Simulation summary

Compound	Space group	Case	Theory	Remark	Result
zinc-blende AlAs	F-43m	-	r2SCAN meta-GGA	-	top of the phonon bands (216-site supercell, without LO-TO splitting) 404 cm-1
bare Si(100), with buckled dimers (p(2×2))	-	surface Si atom (bonded to 3 Si, and to I of the adsorbate; 0.3 Å below the adsorbate-free surface's top heavy atom; one of 4 alike) beside reacted SiI4 (split into I2Si (on Si) and 2 × I (on Si)), coverage 0.85 per nm²	HSE06 ΔSCF on r2SCAN+rVV10 geometries	its lab check passed, but had no case like this; other products may be lower	core-level Si 2p3/2 binding energy (from the vacuum level of the adsorbate-free surface, calibrated to one measured line) 104.95 eV; core-level Si 2p3/2 binding-energy shift (relative to the substrate's own line) 0.66 eV
TiN(100), bare before modification, with each of 1.4 N per nm² replaced by 2 O	-	surface unit cell of 0.71 nm²	r2SCAN+rVV10	a rebuilt layer, which a real surface needn't reach; from a provisional projection	mean O-Ti ICOHP (added O bonded to 5 Ti) -2.40 eV; mean O-Ti bond order ICOBI (added O bonded to 5 Ti) 0.32
bare tungsten(110)	-	p-toluidine adsorbed, 1.13 nm² surface unit cell	r2SCAN+rVV10	-	change in the cell's dipole moment on adsorption (positive if its positive end points outward) 0.83 e Å; change in work function on adsorption -1.34 eV; zero-point correction to the adsorption energy -0.06 eV; harmonic entropy of adsorption (250 °C, 1 bar) -235 J/(mol K)
HfCl4 adsorbed on Si-CH3-terminated a-SiO2 (4.1 Si-CH3 nm⁻²)	-	associative (non-dissociative) adsorption at 0.69 nm⁻²	r2SCAN+rVV10	one small patch, and a learned potential made the glass; at best metastable, as a reacted form is lower in r2SCAN+rVV10	net Bader charge on the adsorbate -0.07 e; vacuum level shift on adsorption 1.09 eV
gaseous OsOCl2	-	name: dichlorooxoosmium	ωB97M-V//ωB97X-D3(BJ)	-	ground-state spin multiplicity 1
otherwise adsorbate-free Si0.5Ge0.5(001) 2×1 surface, epitaxially strained to Si (−2.0%)	-	reaction BH2* → BH* + H* (decomposition of an adsorbed fragment; the group's H moves to a surface Si atom that is three or more bonds from its site, and its B atom bonds to a surface Si atom that is two bonds from its site) at the two atoms of one dimer (Si-BH2 and Si-H), surface cell area 2.36 nm²	r2SCAN+rVV10	a state with two lone dangling bonds may have a lower, spin-polarized form; one random arrangement of the alloy; the surface rearranged as it relaxed	zero-point correction to the reaction energy 0.00 eV
Ge(100)-(2×1), with one OH and one H on each dimer, and every OH on the same side of the row	-	band of the O-H stretch of weakly hydrogen-bonded OH bonded to Ge (2 modes per cell) at the reacting site after the step O-H* + SiMe3(NMe2) → O-SiMe3* + HNMe2, 1.3 nm² cell	DFT (PBEsol)	not checked against measurements; the product may have lower forms	infrared intensity (per cell, field normal to the surface) 22 km/mol
amorphous multicomponent oxide with In, Ga and Zn cations in a mole ratio of 2:1:2	-	O atom (bonded to 1 In, 1 Ga and 1 Zn at 1.89 to 2.10 Å), pristine structure from quench run 2	r2SCAN with semicore states	such values missed their lab check; a learned potential made the glass	quadrupole coupling C_Q of ¹⁷O 5.57 MHz
bare Cu(111) versus amorphous SiO2 with 4.1 OH per nm²	-	initial uptake of triethylaluminium after the inhibitor (dimethylamino)trimethylsilane (100 Pa; a layer with a one-molecule gap in each cell wherever it stays), precursor at 10 Pa	transition-state theory on optB88-vdW//r2SCAN+rVV10 (no better than guessing on published processes)	r2SCAN+rVV10 missed its lab check on sticking probabilities; first steps on ideal surfaces, not a film's selectivity; one patch of a glass that a learned potential made; the limits are for a further step that takes 1 s or no time; the slab has a lower form; this approach missed its lab check on selectivity; uptake on Cu(111) may be too high; uptake on SiO2 may be too high	lower limit of log10 of the uptake rate on Cu(111) over that on SiO2 (150 °C) -1.2; lower limit of log10 of the uptake rate on Cu(111) over that on SiO2 (250 °C) -0.8; upper limit of log10 of the uptake rate on Cu(111) over that on SiO2 (150 °C) 0.7; upper limit of log10 of the uptake rate on Cu(111) over that on SiO2 (250 °C) 1.7
the gas-phase dissociation TaCl4(NHtBu)⁻ → TaCl3(NHtBu) + Cl⁻	-	-	ωB97M-V//ωB97X-D3(BJ)	not checked against measurements	dissociation energy at 0 K 2.36 eV
δ-Ni2Al3	-	-	RPBE	not checked against measurements	Fermi surface area summed over both spins 21.9 Å⁻²; mean Fermi velocity 7.73 ×10⁵ m/s; density of states at the Fermi level 0.282 states/(eV atom)
a 4-atom Ta cluster on bare β-Mo2N(001)	-	unreacted with the surface	DFT (PBEsol)	the same calculation in r2SCAN+rVV10 missed its lab check; rests on an intact structure that is metastable against reacting with the surface	energy of the heaped or upright form less the flat-lying form 2.45 eV
surface reaction Al(CH3)2ClF* → Al(CH3)2Cl* + F* on the Al-terminated γ-TiAl(110) surface	-	-	rev-vdW-DF2	this method missed its lab check	activation barrier from the adsorbed reactant 1.15 eV
zinc blende AlSb	-	P_Al center	HSE06 hybrid DFT	-	highest stable charge 2 e; lowest stable charge -1 e
reaction Co(EtCp)2(g) + 5 H2(g) → Co(s) + 7 C2H4(g)	-	-	r2SCAN+rVV10//rev-vdW-DF2	this method missed its lab check, putting depositions too far uphill	electronic reaction energy 2.01 eV; reaction free energy with each gas at 1 bar (200 °C) 0.85 eV; reaction free energy with each gas at 1 bar (300 °C) 0.51 eV; reaction free energy with each gas at 1 bar (400 °C) 0.19 eV
EI fragmentation Rh(CO)3 + e⁻ → [CO]⁺ + Rh(CO)2 + 2e⁻ (gas phase)	-	-	ωB97M-V//ωB97X-D3(BJ)	not checked against measurements	thermochemical threshold energy at 0 K 15.47 eV
fcc Al	-	-	TASK	not checked against measurements	ballistic conductance per area (across the (001) plane) 1.30 ×10¹⁵ S/m²; ballistic conductance per area (across the (110) plane) 1.19 ×10¹⁵ S/m²; ballistic conductance per area (across the (111) plane) 1.23 ×10¹⁵ S/m²; ballistic conductance per area (mean over all planes) 1.24 ×10¹⁵ S/m²
non-crystalline In-Zn oxide of metal composition In:Zn = 1:3	-	O atom (bonded to 1 In and 3 Zn; 2.70 Å from the defect) at interstitial H (charge -1; as H on metal; nearest metals Zn at 1.7 Å, Zn at 1.8 Å, In at 2.7 Å, Zn at 2.7 Å and Zn at 2.9 Å)	LAK on r2SCAN geometries	such values missed their lab check; a learned potential made the glass; usually not the lowest form at this charge	quadrupole coupling C_Q of ¹⁷O 2.65 MHz
reaction Al(acac)(CH3)2* → Al(acac)(CH3)* + CH3* on Rh(111)	-	acac: acetylacetonate	harmonic transition-state theory on RPBE//rev-vdW-DF2	-	log10 of the backward rate constant in s⁻¹ (300 °C, per site at unit coverages) 8.6; log10 of the reaction probability per collision from the gas (300 °C) -12.8
the aqueous cleavage of the Si-N bond of Si(NH2)2(OH)-NHSiH3 (a cluster model of silicon nitride) by acid hydrolysis with H3O⁺	-	3 further explicit waters, etchant at 1 mol/L, associative path	DLPNO-CCSD(T)/CBS//B3LYP-D4 plus ωB97M-V/SMD solvation	this method missed its lab check	Gibbs energy of the reactant complex relative to the separated reactants (25 °C) -17.9 kJ/mol; Gibbs energy of the first transition state relative to the separated reactants (Si-O forms, 25 °C) 3.6 kJ/mol; Gibbs energy of the first intermediate relative to the separated reactants (adduct, 25 °C) -16.0 kJ/mol; Gibbs energy of the second transition state relative to the separated reactants (3 H transfers, 25 °C) 6.9 kJ/mol; Gibbs energy of the second intermediate relative to the separated reactants (adduct, 25 °C) -66.1 kJ/mol; Gibbs energy of the third transition state relative to the separated reactants (Si-O forms, 25 °C) -15.4 kJ/mol
adlayer of CoCp on Al/Co-terminated CoAl(110)	-	1.6 nm² surface supercell	rev-vdW-DF2	the program warned about an electronic state	work function (4.4 per nm²) 4.00 eV; mean Bader charge per adsorbate (4.4 per nm²) -0.53 e
vacant O site at the 180° domain wall lying in the (100) plane of the polar o-phase (Pca2₁) of HfO2	-	with the tetragonal pattern reversed and the polar layers in register, charge 0, defect at (0.25, 0.75, 0.25) of the non-polar parent's cell, 3-fold O site, one defect per 51 Å² of wall, wall moving with oxygen crossing the cation plane	HSE06 on r2SCAN+rVV10 geometries	not checked against measurements; the wall slides freely from some places	highest overall climb for the wall to pass the defect (easier direction) 0.436 eV; highest overall climb for the wall to pass the defect (harder direction) 0.459 eV
gas-phase dissociative electron attachment e⁻ + ZnCl2(PMe3) → ZnCl2⁻ + PMe3	-	-	PBE0-D3(BJ)//ωB97X-D3(BJ)	not checked against measurements	thermochemical threshold energy at 0 K -0.01 eV